{"compound": "monoclinic SrNiCo2O6", "space_group": "C2/m", "method": "r2SCAN+U", "energy of formation [eV/atom]": -1.58}
{"compound": "orthorhombic Ba3PdN", "space_group": "Cmcm", "method": "GGA-PBEsol", "energy of formation [eV/atom]": -0.43}
{"compound": "perite (PbBiO2Cl)", "method": "r²SCAN", "net moment [μB/atom]": 0.00}
{"compound": "triclinic K4SnO4 (potassium orthostannate)", "space_group": "P-1", "method": "the Bethe-Salpeter equation (on r2SCAN's bands)", "total oscillator strength of the first bright exciton [per nm³]": 0.83, "height of the lowest singlet exciton above the lowest triplet [meV]": 287.6, "best-polarised oscillator strength of the first bright exciton [per nm³]": 2.5, "binding energy of the lowest singlet exciton by the Bethe-Salpeter equation [eV]": 1.100, "height of the first bright exciton above the lowest singlet [meV]": 226, "separation of the lowest singlet from the first that isn't dark [meV]": 7}
{"compound": "Nb3AuB4", "space_group": "P-6m2", "method": "isotropic Eliashberg theory in PBEsol", "superconducting temperature by isotropic Eliashberg theory [K]": 3.6}
{"compound": "Sr2ZrO4", "space_group": "Pbca", "method": "r²SCAN", "density [g/cm³]": 5.08, "energy above competing phases [meV/atom]": 15, "cohesive energy [eV/atom]": 6.35}
{"compound": "cubic Ca3Ni4In4", "space_group": "I-43m", "system": "wavelength: 633, thickness: 10", "method": "r²SCAN", "least plasma energy over polarisations [eV]": 2.75, "reflectance at 633 nm [%]": 50, "plasmonic quality −ε1/ε2 at 633 nm": 0.11, "lightness L*": 77, "redness a*": -4, "yellowness b*": 4}
{"compound": "hexagonal ICl2F", "space_group": "P6122", "method": "rev-vdW-DF2", "volume [Å³/atom]": 27.5}
{"compound": "cubic Lu3InO6", "space_group": "Ia-3", "method": "r2SCAN, averaged at 300 K", "mean hole mass [mₑ]": 6.69}
{"compound": "orthorhombic Li9Sr2Cu2N5", "space_group": "Cmmm", "method": "r²SCAN", "calculated least direct gap [eV]": 0.46}
{"compound": "LiSbS2", "space_group": "R-3m", "method": "r2SCAN, of the electrons alone, at long wavelengths", "refractive index": 3.165, "birefringence": 0.786}
{"compound": "TiWB2O8", "space_group": "I-4", "method": "r²SCAN", "density [g/cm³]": 6.76, "energy above competing phases [meV/atom]": 242, "cohesive energy [eV/atom]": 6.40}
{"compound": "cubic Ag2MoO4 (silver orthomolybdate)", "space_group": "Fd-3m", "method": "r2SCAN, averaged at 300 K", "mean hole mass [mₑ]": 3.80}
{"compound": "alpha-BaZr(PO4)2", "space_group": "C2/m", "method": "r²SCAN", "highest vibration at Γ, without the longitudinal shift [cm⁻¹]": 1191, "strongest Raman line between 120 and 400 cm⁻¹ [cm⁻¹]": 334, "scattering efficiency of the strongest Raman line between 120 and 400 cm⁻¹ [10⁻⁹ per cm and steradian]": 55.5, "scattering efficiency of all the Raman lines between 120 and 400 cm⁻¹, longitudinal ones aside [10⁻⁹ per cm and steradian]": 113.4, "share of the strongest Raman line between 120 and 400 cm⁻¹ in the spectrum's area [%]": 20}
{"compound": "Li4Cd3ZnP4", "space_group": "Pmn21", "method": "r²SCAN", "net moment [μB/atom]": 0.00}
{"compound": "BaTaO3", "space_group": "Pm-3m", "method": "isotropic Eliashberg theory in r2SCAN", "superconducting temperature by isotropic Eliashberg theory in r2SCAN [K]": 0.0}
{"compound": "cubic CsCrCl3 (cesium trichlorochromate(II))", "space_group": "Pm-3m", "method": "r2SCAN+rVV10", "net moment [μB/atom]": 0.80}
{"compound": "monoclinic K2Zn2O3", "space_group": "P21/c", "system": "temperature: 300", "method": "r²SCAN", "lattice thermal conductivity in its best direction at 300 K by the Boltzmann equation in r2SCAN [W/(m K)]": 4.49, "mean lattice thermal conductivity with one isotope of each element at 300 K by the Boltzmann equation in r2SCAN [W/(m K)]": 3.72, "mean width of the phonons, as a share of their frequency, in r2SCAN at 300 K [%]": 3.1, "share of the lattice thermal conductivity that is tunnelling between modes in r2SCAN at 300 K [%]": 10, "share of the heat-carrying phonons' scattering that is by four-phonon collisions at 300 K by the Boltzmann equation in r2SCAN [%]": 12, "free path beyond which half of the heat is carried at 300 K by the Boltzmann equation in r2SCAN [nm]": 21.2}
{"compound": "NaBiP2S6", "space_group": "Pc", "method": "r2SCAN+rVV10", "density [g/cm³]": 3.64, "energy above competing phases [meV/atom]": 7, "cohesive energy [eV/atom]": 3.51}
{"compound": "monoclinic KAuI2 (potassium diiodoaurate(I))", "space_group": "C2/m", "method": "G0W0 with spin-orbit coupling", "calculated band gap [eV]": 4.52}
{"compound": "hexagonal Y2NbRu3", "space_group": "P63/mmc", "method": "r²SCAN", "energy of formation [eV/atom]": -0.37}
{"compound": "orthorhombic AlBN2", "space_group": "Pmc21", "method": "HSE", "calculated least direct gap [eV]": 6.08, "density [g/cm³]": 3.43, "energy above competing phases [meV/atom]": 291}
{"compound": "Pt4CuAl7", "space_group": "P-43m", "method": "r²SCAN", "width of the hyperbolic range of photon energy [eV]": 0.00, "chroma C*": 12, "lightness L*": 90, "redness a*": -2, "yellowness b*": 12, "least plasma energy over polarisations [eV]": 6.13}
{"compound": "Li5PtN2", "space_group": "P2/m", "method": "r²SCAN", "density [g/cm³]": 4.79, "energy above competing phases [meV/atom]": 23, "cohesive energy [eV/atom]": 3.35, "states at Fermi level [per eV per atom]": 0.12}
{"compound": "TaIr2B2", "space_group": "Cc", "method": "r²SCAN", "net moment [μB/atom]": 0.00}
{"compound": "rhombohedral CaInCl3", "space_group": "R-3", "method": "r2SCAN, of the electrons alone", "birefringence": 0.013, "refractive index": 1.800}
{"compound": "hexagonal Ti2InB2", "space_group": "P-6m2", "method": "phonons alone in PBEsol, at 300 K", "mean free path of electrons at 300 K [nm]": 14.9}
{"compound": "cubic Li2HgPb", "space_group": "Fm-3m", "method": "r2SCAN+rVV10", "energy of formation [eV/atom]": -0.33}
{"compound": "orthorhombic SrInCl3", "space_group": "Cmc21", "method": "r2SCAN+rVV10 with independent particles and HSE06's gap, at 589 nm", "birefringence at 589 nm, if that lies below the direct gap": 0.019, "refractive index at 589 nm, if that lies below the direct gap": 1.94}
{"compound": "triclinic Zn3Al2Sb2Te3", "space_group": "P1", "method": "r2SCAN+rVV10", "volume [Å³/atom]": 28.6}
{"compound": "inverse Heusler Fe2RuGe", "method": "r2SCAN, from the Fermi surface", "mean plasma frequency [eV]": 4.94}
{"compound": "orthorhombic Na2Te2 (disodium ditelluride)", "space_group": "Pbam", "method": "r2SCAN+rVV10", "calculated Kane energy of the transition across the least direct gap [eV]": 0.00}